With DD-PBE0 on HSE06 geometries, we obtain for a substitutional P impurity at the N site in gallium nitride (GaN) (charge +1, spin 1/2, about C1 symmetry, nucleus: Ga with 4 N at 1.92 to 1.97 Å, 4.98 Å from the atom with the most spin) (remark: the isotropic part lacks core polarization) an isotropic hyperfine parameter a(⁶⁹Ga) of -25.2 MHz and an axial hyperfine coupling constant b of ⁶⁹Ga (with A∥ = a + 2b) of 4.41 MHz.